With HISS + transition-state theory with r2SCAN prefactors, we obtain for an interstitially incorporated H2 molecule in underdense amorphous InGaZnO4 (density 5.24 g cm⁻³) (averaged over sites lining the voids) (remark: a learned potential made the glass; not checked against measurements) a log10 rate constant (s⁻¹) for the lowest-barrier conversion of H2 into one metal-bound H and a hydroxyl, q = 0, T = 100 °C of 3.3, a log10 rate constant (s⁻¹) for the lowest-barrier conversion of H2 into one metal-bound H and a hydroxyl, q = 0, T = 250 °C of 5.4 and a log10 rate constant (s⁻¹) for the lowest-barrier conversion of H2 into one metal-bound H and a hydroxyl, q = 0, T = 400 °C of 6.6.
With HSE06 + transition-state theory with r2SCAN prefactors, we obtain for an O vacancy occupied by two H in amorphous In-Ga-Zn oxide with In:Ga:Zn = 5:1:6 (averaged over sites) (remark: a learned potential made the glass; not checked against measurements) a base-10 logarithm of the transition-state-theory rate (per second) of the lowest-barrier H hop between metal neighbors, q = 0, 100 °C of 3.7, a base-10 logarithm of the transition-state-theory rate (per second) of the lowest-barrier H hop between metal neighbors, q = 0, 250 °C of 6.3 and a base-10 logarithm of the transition-state-theory rate (per second) of the lowest-barrier H hop between metal neighbors, q = 0, 400 °C of 7.8.
With r2SCAN + transition-state theory, we obtain for H_i in a-Ga-Zn-O (Ga:Zn = 2:1) (averaged over sites) (remark: a learned potential made the glass; not checked against measurements) a log₁₀ Γ (Γ in s⁻¹), minimum-barrier hop from metal-bonded H to hydroxyl, charge -1, T = 100 °C of -6.2, a log₁₀ Γ (Γ in s⁻¹), minimum-barrier hop from metal-bonded H to hydroxyl, charge -1, T = 250 °C of -0.7 and a log₁₀ Γ (Γ in s⁻¹), minimum-barrier hop from metal-bonded H to hydroxyl, charge -1, T = 400 °C of 2.4.
With DD-PBE0 + transition-state theory with r2SCAN prefactors, we obtain for oxygen vacancy (V_O) in amorphous indium gallium zinc oxide with In:Ga:Zn = 4:2:3 (averaged over sites) (remark: a learned potential made the glass; not checked against measurements) a log10(k/s⁻¹) for the lowest-barrier vacancy jump at 100 °C, q = +2 of 5.0, a log10(k/s⁻¹) for the lowest-barrier vacancy jump at 250 °C, q = +2 of 7.3 and a log10(k/s⁻¹) for the lowest-barrier vacancy jump at 400 °C, q = +2 of 8.6.